DFT results

Q: What does HSE06+BSE give for Be2F3I (space group Cm)?
A: The lowest direct exciton binding energy is 1.512 eV, the optical gap (lowest bright exciton) is 4.763 eV and the n at 589 nm including e–h interaction is 1.645.

Task: estimate the DFT-LDA result for C2H9N11O8 (space group C2/c) (at 2 GPa).
Answer: theoretical bandgap energy 2.59 eV

Q: What does r²SCAN give for Cu2AuAsSe4 (space group P-42m)?
A: The theoretical bandgap energy is 0.00 eV.

Q: What does HSE give for Nb2TaBa4LiO12 (space group I4/mmm)?
A: The mass per unit volume is 6.714 g/cm^3, the average distance from each atom to its closest neighbor is 2.157 Å, the length of lattice vector a is 8.195 Å, the c is 8.213 Å and the average Ba-site bond length (12 nearest neighbors) is 2.901 Å.

Q: What does r²SCAN+rVV10 give for orthorhombic potassium aluminate ((001)-plane biaxial strain: +0.8%)?
A: The elastic strain energy is 0.587 meV/atom and the half-trace of the in-plane stress tensor (compression negative) is 0.838 GPa.

Task: estimate the HSE12s result for ordered Zr2Al0.5In0.5 (space group Pmmn).
Answer: electronic density of states near the Fermi level (within about 0.4 eV) 0.784 states/eV per atom

Q: What does r²SCAN give for Mn3Ta4 (space group I4/mmm)?
A: The cell volume per atom is 14.7 Å³ per atom.

Q: What does MACE-MPA-0 (machine-learned potential) give for Ru7Ir (space group Fm-3m)?
A: The cell volume per atom is 14.1 Å³ per atom.

Q: What does r²SCAN give for Rb2TeO2F4 (space group I4/m) (-0.75% uniaxial strain along [100])?
A: The median optical transition energy E_med is 12.81 eV.

Q: What does r²SCAN+D3(BJ) give for ordered GaCl0.5Br2.5 (space group Pm)?
A: The cell volume per atom is 32.5 Å³ per atom.

Task: estimate the GGA-PBEsol result for MgPt3 (space group I4/mmm).
Answer: elastic tensor component C13 171.1 GPa, elastic tensor component C33 278.9 GPa, elastic tensor component C44 92.72 GPa, ν_VRH 0.336, longitudinal acoustic velocity (polycrystalline average) 4.300 km/s and polycrystalline transverse sound velocity 2.137 km/s

Q: What does rVV10 give for COTe (space group R3m) (at 1 GPa)?
A: The lowest ω_opt(Γ) (< 0 if imaginary) is 96.62 1/cm.